According to GGA-PBEsol, Cu4SnSb (R-3m) has a B0 of 103 GPa.
According to r²SCAN, GeSn5C2 (Pmm2) has a density of states N(E) averaged over approximately EF ± 0.2 eV of 0.223 states/eV per atom.
According to r2SCAN+D3(BJ), ZnIn3SbTe4 (P1) has an average volume per atom of 33.9 Å^3/atom.
At the WC level, Na2SrPbCl6 (R3) (+2.25% shear strain between [11-20] and [1-100]) shows a calculated lowest direct band-gap energy E_dir of 4.251 eV.
According to r²SCAN, Sc3SiO (P4/mbm) has an E_form of -1.68 eV/atom.
According to DFT-LDA, Ti2CoAl8 (P4/mmm) (with the lattice vectors of Zr2CoAl8) has a density of states N(E) averaged over approximately EF ± 0.4 eV of 0.500 states/eV per atom.
According to PET-OMat-S (machine-learned potential), AuGeSb (P3m1) (on the lattice of AuGeAs) (remark: doubtful: it relaxed to a cell whose proportions differ from the given one's by over 8%) has a lowest optical phonon frequency at Γ (imaginary shown as negative) of 132.9 1/cm.
According to GFN1-xTB (tight binding), GaB3N4 (Pm) has an average volume per atom of 8.2 Å^3/atom.